formula; symmetry; method; result
monoclinic Ni2CoCl6; C2/m; r2SCAN+U+rVV10; "net moment μ_net of the free-standing layer 7 μB per formula unit; monolayer thickness between outermost atomic centers 2.67 Å; single-layer strain on separation from the parent crystal 0.0 %; bulk interlayer spacing 5.73 Å; shortest interlayer contact 3.64 Å"
orthorhombic FeTaTe4; Pmn2_1; r2SCAN+rVV10; "net moment μ_net of the free-standing layer 0.87 μB per formula unit; monolayer thickness between outermost atomic centers 3.98 Å; single-layer strain on separation from the parent crystal -0.7 %; bulk interlayer spacing 6.70 Å; shortest interlayer contact 3.81 Å"
monoclinic NaAg2TcBr8; P2/m; r2SCAN+rVV10; "net moment μ_net of the free-standing layer 2 μB per formula unit; monolayer thickness between outermost atomic centers 3.24 Å; single-layer strain on separation from the parent crystal 0.0 %; bulk interlayer spacing 6.01 Å; shortest interlayer contact 3.45 Å"
rhombohedral RhS2Br12; R-3m; r2SCAN+rVV10; "net moment μ_net of the free-standing layer 1 μB per formula unit; monolayer thickness between outermost atomic centers 2.92 Å; single-layer strain on separation from the parent crystal -1.3 %; bulk interlayer spacing 4.76 Å; shortest interlayer contact 3.11 Å"
monoclinic MnPd2Te6; C2/m; r2SCAN+rVV10; "net moment μ_net of the free-standing layer 3.03 μB per formula unit; monolayer thickness between outermost atomic centers 3.00 Å; bulk interlayer spacing 5.96 Å; shortest interlayer contact 3.58 Å"
monoclinic GdAlCl6; C2; r2SCAN+rVV10; "net moment μ_net of the free-standing layer 7 μB per formula unit; monolayer thickness between outermost atomic centers 2.76 Å; bulk interlayer spacing 5.79 Å; shortest interlayer contact 3.53 Å"
VTeSe4; C2/m; r2SCAN+rVV10; "net moment μ_net of the free-standing layer 1.09 μB per formula unit; monolayer thickness between outermost atomic centers 3.11 Å; bulk interlayer spacing 5.97 Å; shortest interlayer contact 3.51 Å"
rhombohedral CrZr3S8; R-3m; r2SCAN+rVV10; "net moment μ_net of the free-standing layer 2.23 μB per formula unit; monolayer thickness between outermost atomic centers 3.00 Å; bulk interlayer spacing 5.86 Å; shortest interlayer contact 3.57 Å"
trigonal Mn2Se3S; P-3m1; r2SCAN+rVV10; "net moment μ_net of the free-standing layer 6 μB per formula unit; monolayer thickness between outermost atomic centers 2.87 Å; single-layer strain on separation from the parent crystal -0.9 %; bulk interlayer spacing 5.67 Å; shortest interlayer contact 3.47 Å"
CuV2F12; P-1; r2SCAN+rVV10; "net moment μ_net of the free-standing layer 1 μB per formula unit; monolayer thickness between outermost atomic centers 7.11 Å; bulk interlayer spacing 8.13 Å; shortest interlayer contact 2.81 Å"
VS2; P-3m1; r2SCAN+rVV10; "net moment μ_net of the free-standing layer 1 μB per formula unit; monolayer thickness between outermost atomic centers 2.85 Å; single-layer strain on separation from the parent crystal -0.3 %; bulk interlayer spacing 5.75 Å; shortest interlayer contact 3.46 Å"
trigonal Co2SeS3; P-3m1; r2SCAN+rVV10; "net moment μ_net of the free-standing layer 0.38 μB per formula unit; monolayer thickness between outermost atomic centers 2.93 Å; bulk interlayer spacing 4.90 Å; shortest interlayer contact 3.07 Å"
monoclinic Cr2TiSe6; C2/m; r2SCAN+rVV10; "net moment μ_net of the free-standing layer 4.77 μB per formula unit; monolayer thickness between outermost atomic centers 3.14 Å; single-layer strain on separation from the parent crystal -1.2 %; bulk interlayer spacing 6.11 Å; shortest interlayer contact 3.59 Å"
TaRuS4; Pmn21; r2SCAN+rVV10; "net moment μ_net of the free-standing layer 0.82 μB per formula unit; monolayer thickness between outermost atomic centers 3.30 Å; single-layer strain on separation from the parent crystal -0.4 %; bulk interlayer spacing 5.90 Å; shortest interlayer contact 3.43 Å"
rhombohedral CrP2S6; R3; r2SCAN+rVV10; "net moment μ_net of the free-standing layer 2 μB per formula unit; monolayer thickness between outermost atomic centers 3.20 Å; single-layer strain on separation from the parent crystal 0.0 %; bulk interlayer spacing 6.30 Å; shortest interlayer contact 3.65 Å"
NiPt2F11; Ibam; r2SCAN+U+rVV10; "net moment μ_net of the free-standing layer 3 μB per formula unit; monolayer thickness between outermost atomic centers 4.11 Å; bulk interlayer spacing 4.43 Å; shortest interlayer contact 2.25 Å"
rhombohedral Mn3PdO8; R-3m; r2SCAN+U+rVV10; "net moment μ_net of the free-standing layer 9 μB per formula unit; monolayer thickness between outermost atomic centers 1.94 Å; single-layer strain on separation from the parent crystal -0.3 %; bulk interlayer spacing 4.39 Å; shortest interlayer contact 2.95 Å"
monoclinic NiMnSe4; P2/m; r2SCAN+rVV10; "net moment μ_net of the free-standing layer 2.8 μB per formula unit; monolayer thickness between outermost atomic centers 2.76 Å; bulk interlayer spacing 5.35 Å; shortest interlayer contact 3.38 Å"
monoclinic PuIBr; C2/m; r2SCAN+rVV10; "net moment μ_net of the free-standing layer 6 μB per formula unit; monolayer thickness between outermost atomic centers 4.26 Å; single-layer strain on separation from the parent crystal -0.3 %; bulk interlayer spacing 7.14 Å; shortest interlayer contact 3.99 Å"
rhombohedral CrV3Se8; R-3m; r2SCAN+rVV10; "net moment μ_net of the free-standing layer 0.49 μB per formula unit; monolayer thickness between outermost atomic centers 3.10 Å; single-layer strain on separation from the parent crystal 0.0 %; bulk interlayer spacing 6.32 Å; shortest interlayer contact 3.77 Å"
Mn3F8; Cc; r2SCAN+U+rVV10; "net moment μ_net of the free-standing layer 13 μB per formula unit; monolayer thickness between outermost atomic centers 2.19 Å; bulk interlayer spacing 4.03 Å; shortest interlayer contact 2.66 Å"
rhombohedral Ag3PuBr8; R-3m; r2SCAN+rVV10; "net moment μ_net of the free-standing layer 3 μB per formula unit; monolayer thickness between outermost atomic centers 3.35 Å; single-layer strain on separation from the parent crystal 0.0 %; bulk interlayer spacing 6.23 Å; shortest interlayer contact 3.76 Å"
FeVSe2; P-4m2; r2SCAN+rVV10; "net moment μ_net of the free-standing layer 1 μB per formula unit; monolayer thickness between outermost atomic centers 3.22 Å; single-layer strain on separation from the parent crystal -0.2 %; bulk interlayer spacing 5.94 Å; shortest interlayer contact 3.80 Å"